DFT results

Q: What does r²SCAN+rVV10 give for orthorhombic SrHfO3(010) covered by tetragonal Sr2Nb5O9(001)?
A: The shortest distance across is 2.07 Å and the interface dipole is -0.313 eV.

Q: What does r²SCAN+rVV10 give for P6/mmm VB2(10-11) on I-42d CuPN2(100)?
A: The shortest distance across is 1.48 Å and the interface dipole is -0.285 eV.

Task: estimate the r²SCAN+rVV10 result for cubic CsHgF3(100) covered by trigonal Ta2C(10-10).
Answer: shortest distance across 1.94 Å and interface dipole -0.663 eV

Task: estimate the r²SCAN+rVV10 result for orthorhombic RuGa2(010) covered by fcc Al(111).
Answer: shortest distance across 2.47 Å and interface dipole -0.447 eV

Task: estimate the r²SCAN+rVV10 result for monoclinic Ga4GeO8(20-1) covered by tetragonal TiAl(001).
Answer: shortest distance across 1.98 Å and interface dipole -1.75 eV

Q: What does r²SCAN+rVV10 give for Pm-3m HoHg(110) on P-4m2 HgCdTe2(112) [zincblende (110)]?
A: The shortest distance across is 2.76 Å and the interface dipole is -0.509 eV.

Q: What does r²SCAN+rVV10 give for hexagonal LaBr3(10-10) covered by bcc K(110)?
A: The shortest distance across is 3.20 Å and the interface dipole is -1.39 eV.

Q: What does r²SCAN+rVV10 give for C2/c BiVO4(11-1) on Fd-3m Si(111), fit 2?
A: The shortest distance across is 1.66 Å.